First-principles data

Q: What does r2SCAN give for Mn2Co4Ga (No. 99)?
A: The calculated density is 8.48 g/cm3, the signed distance to the hull of all other phases (positive above) is 11 meV/atom, the E_coh per atom is 4.21 eV per atom and the density of states at the Fermi level is 0.60 per eV per atom.